DFT results

Q: What does scalar-relativistic Hartree-Fock give for an isolated system of one neutral vanadium atom and one neutral niobium atom (spin-polarized (unrestricted), lowest state found) (remark: unlike r2SCAN's)?
A: The net number of unpaired spins (0.7 Å apart) is 2, the net number of unpaired spins (0.8 Å apart) is 2, the net number of unpaired spins (1.3 Å apart) is 2, the net number of unpaired spins (1.4 Å apart) is 2, the net number of unpaired spins (1.5 Å apart) is 0.00 and the net number of unpaired spins (1.6 Å apart) is 0.00.

Q: What does scalar-relativistic r²SCAN give for an isolated pair of neutral B and Sb atoms (lowest electronic state found, spin-unrestricted)?
A: The net number of unpaired spins (0.45 Å apart) is 0.00, the net number of unpaired spins (0.5 Å apart) is 0.00, the net number of unpaired spins (0.6 Å apart) is 0.00, the net number of unpaired spins (0.7 Å apart) is 0.00, the net number of unpaired spins (0.8 Å apart) is 0.00 and the net number of unpaired spins (0.9 Å apart) is 0.00.

Task: estimate the scalar-relativistic LDA result for an isolated system of one neutral krypton atom and one neutral rhenium atom (spin-polarized (unrestricted), lowest state found) (remark: unlike r2SCAN's).
Answer: net number of unpaired spins (2 Å apart) 3

Task: estimate the scalar-relativistic r²SCAN result for an isolated system of one neutral argon atom and one neutral yttrium atom (spin-polarized (unrestricted), lowest state found) (remark: spin-contaminated, so the true ground state's may differ).
Answer: net number of unpaired spins (2.2 Å apart) 1, net number of unpaired spins (2.4 Å apart) 1, net number of unpaired spins (2.6 Å apart) 1, net number of unpaired spins (2.8 Å apart) 1, net number of unpaired spins (3 Å apart) 1 and net number of unpaired spins (3.25 Å apart) 1

Task: estimate the scalar-relativistic r²SCAN result for an isolated system of one neutral argon atom and one neutral tellurium atom (spin-polarized (unrestricted), lowest state found).
Answer: net number of unpaired spins (0.6 Å apart) 4, net number of unpaired spins (0.7 Å apart) 4, net number of unpaired spins (0.8 Å apart) 4, net number of unpaired spins (0.9 Å apart) 2, net number of unpaired spins (1 Å apart) 0.00 and net number of unpaired spins (1.1 Å apart) 0.00

Task: estimate the scalar-relativistic r²SCAN result for an isolated pair of neutral Ca and V atoms (lowest electronic state found, spin-unrestricted).
Answer: net number of unpaired spins (1.8 Å apart) 5

Q: What does scalar-relativistic r²SCAN give for an isolated neutral Ge–Ge atom pair (spin-polarized (unrestricted), lowest state found)?
A: The net number of unpaired spins (0.25 Å apart) is 2, the net number of unpaired spins (0.3 Å apart) is 0.00, the net number of unpaired spins (0.35 Å apart) is 0.00, the net number of unpaired spins (0.4 Å apart) is 0.00, the net number of unpaired spins (0.45 Å apart) is 4 and the net number of unpaired spins (0.5 Å apart) is 2.

Q: What does scalar-relativistic r²SCAN give for an isolated system of one neutral selenium atom and one neutral cadmium atom (spin-polarized (unrestricted), lowest state found) (remark: spin-contaminated, so the true ground state's may differ)?
A: The net number of unpaired spins (0.4 Å apart) is 0.00, the net number of unpaired spins (0.5 Å apart) is 0.00 and the net number of unpaired spins (0.7 Å apart) is 0.00.

Q: What does scalar-relativistic MP2 give for an isolated system of one neutral krypton atom and one neutral technetium atom (spin-polarized (unrestricted), lowest state found) (remark: less sure, as one determinant describes the pair poorly; unlike r2SCAN's)?
A: The net number of unpaired spins (2 Å apart) is 5.

Q: What does scalar-relativistic PBE0 give for an isolated system of one neutral zinc atom and one neutral lead atom (spin-polarized (unrestricted), lowest state found) (remark: unlike r2SCAN's)?
A: The net number of unpaired spins (0.35 Å apart) is 4.

Task: estimate the scalar-relativistic MP2 result for an isolated system of one neutral boron atom and one neutral rhenium atom (spin-polarized (unrestricted), lowest state found) (remark: unlike r2SCAN's).
Answer: net number of unpaired spins (0.9 Å apart) 0.00

Task: estimate the scalar-relativistic Hartree-Fock result for an isolated pair of neutral Ga and Ag atoms (lowest electronic state found, spin-unrestricted) (remark: unlike r2SCAN's).
Answer: net number of unpaired spins (0.45 Å apart) 2, net number of unpaired spins (1 Å apart) 4, net number of unpaired spins (1.4 Å apart) 2, net number of unpaired spins (1.5 Å apart) 2, net number of unpaired spins (1.6 Å apart) 2 and net number of unpaired spins (1.8 Å apart) 2

Task: estimate the scalar-relativistic r²SCAN result for an isolated pair of neutral S and Sb atoms (lowest electronic state found, spin-unrestricted).
Answer: net number of unpaired spins (0.25 Å apart) 1, net number of unpaired spins (0.3 Å apart) 1, net number of unpaired spins (0.35 Å apart) 1, net number of unpaired spins (0.4 Å apart) 1, net number of unpaired spins (0.45 Å apart) 3 and net number of unpaired spins (0.5 Å apart) 3

Q: What does scalar-relativistic r²SCAN give for an isolated pair of neutral P and S atoms (lowest electronic state found, spin-unrestricted)?
A: The net number of unpaired spins (0.9 Å apart) is 1, the net number of unpaired spins (1 Å apart) is 1, the net number of unpaired spins (1.1 Å apart) is 1, the net number of unpaired spins (1.2 Å apart) is 1, the net number of unpaired spins (1.3 Å apart) is 1 and the net number of unpaired spins (1.4 Å apart) is 1.

Task: estimate the scalar-relativistic MP2 result for an isolated system of one neutral fluorine atom and one neutral tantalum atom (spin-polarized (unrestricted), lowest state found) (remark: unlike r2SCAN's).
Answer: net number of unpaired spins (1.5 Å apart) 2

Task: estimate the scalar-relativistic r²SCAN result for an isolated system of one neutral fluorine atom and one neutral magnesium atom (spin-polarized (unrestricted), lowest state found).
Answer: net number of unpaired spins (0.9 Å apart) 1, net number of unpaired spins (1 Å apart) 1, net number of unpaired spins (1.1 Å apart) 1, net number of unpaired spins (1.2 Å apart) 1, net number of unpaired spins (1.3 Å apart) 1 and net number of unpaired spins (1.4 Å apart) 1

Q: What does scalar-relativistic ωB97M-V give for an isolated pair of neutral Ca and Re atoms (lowest electronic state found, spin-unrestricted) (remark: unlike r2SCAN's)?
A: The net number of unpaired spins (2.4 Å apart) is 5.

Task: estimate the scalar-relativistic r²SCAN result for an isolated system of one neutral yttrium atom and one neutral lutetium atom (spin-polarized (unrestricted), lowest state found).
Answer: net number of unpaired spins (2.4 Å apart) 4 and net number of unpaired spins (2.6 Å apart) 4

Q: What does scalar-relativistic ωB97M-V give for an isolated pair of neutral P and Ta atoms (lowest electronic state found, spin-unrestricted) (remark: unlike r2SCAN's)?
A: The net number of unpaired spins (1.4 Å apart) is 2.

Q: What does scalar-relativistic r²SCAN give for an isolated system of one neutral cobalt atom and one neutral rhodium atom (spin-polarized (unrestricted), lowest state found) (remark: spin-contaminated, so the true ground state's may differ)?
A: The net number of unpaired spins (1 Å apart) is 2, the net number of unpaired spins (1.1 Å apart) is 2 and the net number of unpaired spins (1.2 Å apart) is 2.

Task: estimate the scalar-relativistic CCSD(T) result for an isolated system of one neutral beryllium atom and one neutral thallium atom (spin-polarized (unrestricted), lowest state found) (remark: unlike r2SCAN's).
Answer: net number of unpaired spins (1.8 Å apart) 1

Task: estimate the scalar-relativistic MP2 result for an isolated system of one neutral sodium atom and one neutral arsenic atom (spin-polarized (unrestricted), lowest state found) (remark: unlike r2SCAN's).
Answer: net number of unpaired spins (1.6 Å apart) 0.00

Q: What does scalar-relativistic ωB97M-V give for an isolated pair of neutral N and Se atoms (lowest electronic state found, spin-unrestricted) (remark: unlike r2SCAN's)?
A: The net number of unpaired spins (0.4 Å apart) is 1.

Task: estimate the scalar-relativistic r²SCAN result for an isolated pair of neutral Mo and Xe atoms (lowest electronic state found, spin-unrestricted).
Answer: net number of unpaired spins (0.35 Å apart) 0.00, net number of unpaired spins (0.4 Å apart) 2, net number of unpaired spins (0.45 Å apart) 4, net number of unpaired spins (0.5 Å apart) 4, net number of unpaired spins (0.6 Å apart) 2 and net number of unpaired spins (0.7 Å apart) 2